At the LDA level, trigonal ordered CdS0.625Te0.375 [P3m1] (remark: doubtful: it includes the strain energy of another functional's geometry) shows a formation enthalpy of -0.49 eV per atom.
According to PET-MAD-S 1.6+D3(BJ) (machine-learned potential), Cs4CuBr3 [Cmmm] has a formation enthalpy of -1.48 eV per atom.
At the OFR2 level, orthorhombic SnGeSi [Imm2] (remark: doubtful: it relaxed to a cell whose proportions differ from the given one's by over 8%) shows a formation enthalpy of 0.43 eV per atom.
At the r²SCAN level, tetragonal CsAgMgTe2 [I-4m2] shows a formation enthalpy of -0.96 eV per atom.
According to PBEsol, tetragonal ZrTi2Pd [P4/mmm] has a formation enthalpy of -0.31 eV per atom.
According to HSE06, trigonal Zr2WMo3N6 [P312] has a formation enthalpy of -0.71 eV per atom.
At the rVV10 level, trigonal TiPt2S3Se3 [P3m1] shows a formation enthalpy of -0.64 eV per atom.
At the optB86b-vdW level, LuYRu2Si2 [P4mm] shows a formation enthalpy of -0.79 eV per atom.
According to r²SCAN, tetragonal MoGaSb [I4mm] has a formation enthalpy of -0.03 eV per atom.
At the HSE06+D3(BJ) level, In2Bi2S5 [P-3m1] shows a formation enthalpy of -0.49 eV per atom.
According to optB88-vdW, monoclinic InGeBi [Cm] (remark: doubtful: it includes the strain energy of another functional's geometry) has a formation enthalpy of 0.19 eV per atom.
At the HSE06 level, Rb2Mg2H4ClF [I4/mmm] (remark: doubtful: it includes the strain energy of another functional's geometry) shows a formation enthalpy of -1.00 eV per atom.
At the r2SCAN+SOC level, tetragonal Ti2MoNbC4 [P4mm] shows a formation enthalpy of -0.71 eV per atom.
According to PBEsol, tetragonal Cs3KAuCl3 [P4/mmm] has a formation enthalpy of -1.50 eV per atom.
According to PBEsol, tetragonal MgCd2Be2Te5 [I-4m2] has a formation enthalpy of -0.40 eV per atom.
According to r²SCAN, orthorhombic Ba2MgCdAu4Zn2 [C222] has a formation enthalpy of -0.57 eV per atom.
At the AM05 level, CuReO4 [I-4] (remark: doubtful: it includes the strain energy of another functional's geometry) shows a formation enthalpy of -1.27 eV per atom.
At the PBEsol level, hexagonal TaRhCo [P63/mmc] shows a formation enthalpy of -0.40 eV per atom.
According to HSE06, monoclinic Cu2CdSnSe3Te [Cm] has a formation enthalpy of -0.46 eV per atom.
According to PBEsol, orthorhombic ZnGaAsO [Pca21] has a formation enthalpy of -0.78 eV per atom.
According to PET-OMat-S (machine-learned potential), monoclinic In3GaP2Sb2 [C2] has a formation enthalpy of -0.17 eV per atom.
According to r2SCAN+D3(BJ)-ATM, monoclinic Na2YBiTe4 [P2/m] has a formation enthalpy of -1.12 eV per atom.
According to r2SCAN+rVV10, tetragonal Fe6TlGe [P4/mmm] has a formation enthalpy of 0.14 eV per atom.
According to LDA, orthorhombic BaGeO3 [P212121] (remark: doubtful: it includes the strain energy of another functional's geometry) has a formation enthalpy of -2.57 eV per atom.
At the r²SCAN level, ScAg2Ga [P4/mmm] shows a formation enthalpy of -0.18 eV per atom.
According to PBEsol, monoclinic SnPb2SiO8 [C2/m] has a formation enthalpy of -1.46 eV per atom.
According to PET-OMAD-S (machine-learned potential), tetragonal ZrSb2 [P4/nmm] has a formation enthalpy of -0.57 eV per atom.
At the r2SCAN+D3(BJ) level, Ta3MoO6 [R3] shows a formation enthalpy of -2.19 eV per atom.
At the r²SCAN level, trigonal SrCdCu2As2 [P-3m1] shows a formation enthalpy of -0.50 eV per atom.
At the HSE06 level, monoclinic ordered Sn0.25Si0.5Ge0.25 [Cm] shows a formation enthalpy of 0.10 eV per atom.
At the r2SCAN-L level, orthorhombic W3NbC2N2 [Pmm2] (remark: doubtful: it includes the strain energy of another functional's geometry) shows a formation enthalpy of -0.41 eV per atom.
At the PET-OMAD-S (machine-learned potential) level, cubic Ti6AuPd [Pm-3] shows a formation enthalpy of -0.39 eV per atom.